Calculated properties

crystal, functional, remark, result
orthorhombic CoGe2 (201)/rhombohedral MoS2 (0001) stack, r2SCAN+rVV10, this method failed a lab check: work of separation, interfacial work of separation 0.74 J/m^2
hexagonal Zr (0001)/orthorhombic LaRh (010) stack, r2SCAN+rVV10, -, interfacial work of separation 2.52 J/m^2; minimum interfacial distance 2.57 angstrom; contact potential difference 1.59 eV
aragonite-type LaBO3 (011)/orthorhombic SiS2 (100) stack, r2SCAN+rVV10, -, interfacial work of separation 0.20 J/m^2; minimum interfacial distance 3.11 angstrom; interface dipole Δ -0.13 eV
orthorhombic As2SO6 (001)/tetragonal Ba2ZrO4 (001) stack, r2SCAN+rVV10, -, interfacial work of separation 0.54 J/m^2; minimum interfacial distance 1.73 angstrom; interface dipole Δ 2.17 eV